Simulation summary

With DD-PBE0 on HSE06 geometries, we obtain for Ge on Al's site next to Ti on Al's site in wurtzite AlN (space group P63mc) (charge -1, spin 1/2, about Cs symmetry, nucleus: N with 3 Al at 1.86 to 1.88 Å and 1 Ti at 2.06 Å, 2.06 Å from the atom with the most spin, mean of 2 alike) an isotropic ¹⁴N hyperfine coupling a of -1.56 MHz, an axial ¹⁴N hyperfine coupling b (A∥ = a + 2b) of 1.07 MHz, a quadrupole coupling eQVzz/h of ¹⁴N of -0.63 MHz and a net spin on the atom (in its Voronoi cell) of 0.024 electrons. Calculations on the S–vacancy complex (S$_{N}$–Vac$_{N}$) in gallium nitride (charge +1, spin 1/2, about C1 symmetry, nucleus: N with 4 Ga at 1.93 to 1.95 Å, 1.93 Å from the atom with the most spin) with PBEsol on HSE06 geometries yield an isotropic ¹⁴N hyperfine coupling a of 23.1 MHz, an axial ¹⁴N hyperfine coupling b (A∥ = a + 2b) of 2.63 MHz, a quadrupole coupling eQVzz/h of ¹⁴N of 0.30 MHz and a net spin on the atom (in its Voronoi cell) of 0.060 electrons. With r2SCAN on HSE06 geometries, we obtain for substitutional Co on the Si site (Co$_{Si}$) in sinoite (disilicon dinitride oxide) (charge +1, spin 3, about C1 symmetry, nucleus: N with 2 Si at 1.75 to 1.76 Å and 1 Co at 1.90 Å, 1.9 Å from the atom with the most spin) (remark: in a test radical the isotropic part was over 25% off the all-electron value) an isotropic ¹⁴N hyperfine coupling a of 12.2 MHz and an axial ¹⁴N hyperfine coupling b (A∥ = a + 2b) of 3.55 MHz. Calculations on the Si–Ti complex (Si$_{N}$–Ti$_{Si}$) in β-silicon nitride (space group P6$_{3}$/m, no. 176) (charge +3, spin 1, on the N site with 3 Si at a mean 1.74 Å, about Cs symmetry, nucleus: N with 3 Si at 1.74 to 1.78 Å and 1 Ti at 2.59 Å, 2.59 Å from the atom with the most spin, mean of 2 alike) with DD-PBE0 on HSE06 geometries yield an isotropic ¹⁴N hyperfine coupling a of 2.32 MHz, an axial ¹⁴N hyperfine coupling b (A∥ = a + 2b) of 0.39 MHz, a quadrupole coupling eQVzz/h of ¹⁴N of -1.69 MHz and a net spin on the atom (in its Voronoi cell) of 0.018 electrons. Calculations on C on N's site next to C on N's site in BN (space group F-43m) (charge +1, spin 1/2, about C2v symmetry, nucleus: N with 4 B at 1.54 to 1.57 Å, 2.43 Å from the atom with the most spin, mean of 2 alike) with PBEsol on HSE06 geometries yield an isotropic ¹⁴N hyperfine coupling a of 5.99 MHz, an axial ¹⁴N hyperfine coupling b (A∥ = a + 2b) of 3.39 MHz, a quadrupole coupling eQVzz/h of ¹⁴N of 0.12 MHz and a net spin on the atom (in its Voronoi cell) of 0.056 electrons. With HSE06, we obtain for N on O's site next to Sr on Hf's site in HfZrO4 (space group Pc) (polar orthorhombic phase, Hf and Zr in alternate (001) planes, charge 0, spin 1/2, on the O site with 2 Hf and 1 Zr at a mean 2.11 Å, about C1 symmetry, nucleus: N with 1 O at 1.38 Å, 1 Hf at 2.17 Å, 1 Zr at 2.19 Å and 1 Sr at 2.70 Å, part of the defect and with the most spin) an isotropic ¹⁴N hyperfine coupling a of 28.2 MHz, an axial ¹⁴N hyperfine coupling b (A∥ = a + 2b) of 39.3 MHz, a quadrupole coupling eQVzz/h of ¹⁴N of -6.63 MHz, a field-gradient asymmetry η of 0.60, a net spin on the atom (in its Voronoi cell) of 0.748 electrons and a net s spin on the atom (in its PAW sphere) of 0.019 electrons. Calculations on the La–N complex (La$_{Zr}$–N$_{O}$) in baddeleyite (zirconia) (charge +1, spin 1/2, on the O site with 3 Zr at a mean 2.09 Å, about C1 symmetry, nucleus: N with 1 O at 1.38 Å, 2 Zr at 2.18 to 2.31 Å and 1 La at 2.94 Å, part of the defect and with the most spin) with r2SCAN on HSE06 geometries (remark: in a test radical the isotropic part was over 25% off the all-electron value) yield an isotropic ¹⁴N hyperfine coupling a of 55.7 MHz and an axial ¹⁴N hyperfine coupling b (A∥ = a + 2b) of 39.8 MHz.